Calculated properties

| crystal | space group | case | theory | remark | result | expt. |
|---|---|---|---|---|---|---|
| Sc₄FeCo₃ | - | (100) slab, slab thickness ca. 9 Å, Miller indices {110} in the underlying cubic lattice, Ni substitution at the outermost Co positions | GGA-PBEsol | - | net magnetization 0.13 μB per atom | - |
| TaNb₂C₂ | R3̄m | Sc atom occupying a Nb lattice site (Sc(Nb)), on 1 of 14 sublattice sites | GGA-PBEsol | - | substitution energy E_sub -0.21 eV | - |
| Sr₂Cu | I4/mcm | Ni atom occupying a Cu lattice site (Ni(Cu)), on 1 of 8 sublattice sites | r2SCAN meta-GGA | - | density of states N(E) averaged over approximately EF ± 0.4 eV 0.756 states/eV per atom | - |
| Ag₂GeS₃ | Cmc2₁ | - | GGA-PBEsol | - | onset energy of strong light absorption (abs. coeff. 10/μm) 1.546 eV; reflectivity at 589 nm 28.27 %; 589 nm refractive index 3.116; extinction coefficient at 589 nm 0.660; 193 nm refractive index 2.067; extinction coefficient at 193 nm 1.577 | - |
| AgIn₂Ga₉ | P4/mmm | - | r2SCAN meta-GGA | - | unit-cell edge length a 4.219 Å; lattice constant c 12.93 Å | - |
| RbScTe2 | R-3m | (11-20) surface, 10.6 Å film | PET-OMat-S (machine-learned potential) | - | surface energy 0.31 J/m^2 | - |
| ZnBr₂ | P4₂/nmc | - | M06-SX | - | theoretical largest energy gap near the Fermi level 4.542 eV; theoretical HOMO-LUMO gap 4.542 eV | - |
| Pr₂CuO₄ | I4/mmm | (1 0 0) slab, t_film = 5.9 Å | GGA-PBEsol | - | surface energy 1.23 J/m^2 | - |
| Y₄CoPd | C2/c | (1 1 0) slab, t_film = 12.7 Å | r2SCAN+rVV10 | - | density of states N(E) averaged over approximately EF ± 0.2 eV 1.106 states/eV per atom | - |
| ordered Si₃.₅Ge₁.₅C₂ | P1 | - | r2SCAN meta-GGA | - | density of states N(E) averaged over approximately EF ± 0.4 eV 0.085 states/eV per atom | - |
| Ta₈Nb₅ | P1̄ | - | GGA-PBEsol | - | density of states N(E) averaged over approximately EF ± 0.4 eV 1.298 states/eV per atom | - |
| NbWV₂S₈ | Pmm2 | neutral missing S atom (Va(S)) (next to 1 V and 2 W), 24-site supercell, all Δμ = 0 relative to the elemental phases | rVV10 | - | defect formation enthalpy ΔHf 3.09 eV | - |
| ordered Sn₀.₅Ge₀.₅Se | Pmn2₁ | - | HSEsol | - | theoretical largest energy gap near the Fermi level 0.916 eV; theoretical HOMO-LUMO gap 0.916 eV | - |
| CaHfPd₆ | P4/mmm | Ba atom occupying a Ca lattice site (Ba(Ca)), on 1 of 4 sublattice sites | HISS | - | density of states N(E) averaged over approximately EF ± 0.4 eV 0.188 states/eV per atom | - |
| PdIn | P6/mmm | Cd atom occupying an In lattice site (Cd(In)) (site 2 of 2), on 1 of 18 sublattice sites | r2SCAN meta-GGA | - | density of states N(E) averaged over approximately EF ± 0.4 eV 0.380 states/eV per atom | - |
| La₃Pd | Pnma | - | GGA-PBEsol | - | bulk modulus 39 GPa | - |
| FeRhS₄ | P2₁/c | (0 1 0) slab, t_film = 11.0 Å | HSE06 hybrid DFT | - | net magnetization 0.17 μB per atom | - |
| LiNbO3-type LiTaO₃ | - | P atom occupying an O lattice site (P(O)), on 1 of 24 sublattice sites | HSE06 hybrid DFT | - | theoretical largest energy gap near the Fermi level 1.839 eV; theoretical HOMO-LUMO gap 1.839 eV; net μ_spin per cell 1 μ_B; largest single-site spin moment (m_max) 0.423 μ_B | undoped LiTaO3 (R3c): band gap = 4.7 eV |
| Cr₃Ir | Pm3̄n | Pb atom occupying an Ir lattice site (Pb(Ir)), on 1 of 8 sublattice sites | PET-MAD-S 1.6 (machine-learned potential) | - | substitution energy E_sub 2.80 eV | - |
| In₂BiSbTe₄ | P2/m | - | rev-vdW-DF2 | - | theoretical HOMO-LUMO gap 0.000 eV | - |
| La₃ZnN | R3̄c | - | GGA-PBEsol | - | density of states N(E) averaged over approximately EF ± 0.2 eV 0.618 states/eV per atom | - |
| Ca₄Sn₂N | I4₁/amd | C atom occupying a N lattice site (C(N)), on 1 of 4 sublattice sites | HSE12s | - | density of states N(E) averaged over approximately EF ± 0.4 eV 0.382 states/eV per atom | - |
| Mg₂CuInS₄ | I4̄2m | Mn atom occupying a Cu lattice site (Mn(Cu)), on 1 of 4 sublattice sites | r2SCAN meta-GGA | doubtful: the moment doesn't fit the electron count, so bands are partly filled on this k-mesh | net μ_spin per cell 4.577 μ_B; largest single-site spin moment (m_max) 4.191 μ_B | - |
| Y2PtN2 | I4/mmm | neutral Pt interstitial, 25-atom cell, from the pure elements | HSE06 hybrid DFT | doubtful: it includes the strain energy of another functional's geometry | defect formation enthalpy ΔHf 4.51 eV | - |
| ScSbS₃ | P2₁/m | - | DFT-LDA | - | effective mass of electrons 0.79 m0 | - |
| ordered BaIn₂.₅Al₁.₅ | P4̄m2 | neutral missing In atom (v(In)) (site 3 of 4), 30-site supercell, all Δμ = 0 relative to the elemental phases | DFT-LDA | doubtful: it includes the strain energy of another functional's geometry | defect formation enthalpy ΔHf 1.45 eV | - |
| Mg3RhPt2 | P-3m1 | - | optPBE-vdW | - | density of states N(E) averaged over approximately EF ± 0.4 eV 0.244 states/eV per atom | - |
| Ti₃VC₂P₂ | P3m1 | neutral P antisite on the C site (P(C)) (next to 3 Ti and 3 V), 32-atom simulation cell | r2SCAN meta-GGA | - | density of states N(E) averaged over approximately EF ± 0.4 eV 0.386 states/eV per atom | - |
| CrZrCN | R3m | neutral missing Zr atom (v(Zr)), 28-site supercell, all Δμ = 0 relative to the elemental phases | r2SCAN meta-GGA | not the ground state | defect formation enthalpy ΔHf 6.66 eV | - |
| Y₂MnS₄ | Cmc2₁ | neutral missing Y atom (v(Y)) (7-fold site), 28-atom simulation cell | GGA-PBEsol | not the ground state; doubtful: the moment doesn't fit the electron count, so bands are partly filled on this k-mesh | density of states N(E) averaged over approximately EF ± 0.4 eV 0.301 states/eV per atom; spin polarisation of the electronic states near the Fermi level 57.16 %; net μ_spin per cell 16.66 μ_B; largest single-site spin moment (m_max) 4.122 μ_B | - |
| CaFeCoC2 | I-4m2 | (100) surface, 8.5 Å film | DFT-LDA | - | density of states N(E) averaged over approximately EF ± 0.2 eV 0.474 states/eV per atom | - |
| KInH | R3̄m | (112̄0) slab, t_film = 7.6 Å | HSE06 hybrid DFT | doubtful: it includes the strain energy of another functional's geometry | surface energy 0.40 J/m^2 | - |